With harmonic transition-state theory on rev-vdW-DF2, we obtain for the elementary step c-[BBB]* → BBB* on Ru(10$\bar{1}$5) (remark: this method missed its lab check on barriers) a lg(k$_{fwd}$/s⁻¹) at 200 °C of 10.8, a lg(k$_{fwd}$/s⁻¹) at 300 °C of 11.2, a lg(k$_{fwd}$/s⁻¹) at 400 °C of 11.6 and a log10 of the reverse rate constant in s⁻¹ at 300 °C of 5.5.

Calculations on MoOBr(a) → MoO(a) + Br(a) on the Mo(110) facet with harmonic transition-state theory on RPBE//rev-vdW-DF2 yield a lg(k$_{fwd}$/s⁻¹) at 200 °C of 8.9, a lg(k$_{fwd}$/s⁻¹) at 300 °C of 9.6, a lg(k$_{fwd}$/s⁻¹) at 400 °C of 10.0 and a log₁₀(k_−1/s⁻¹), reverse step, per site with θ = 1 for each reacting adsorbate, T = 300 °C of 11.3.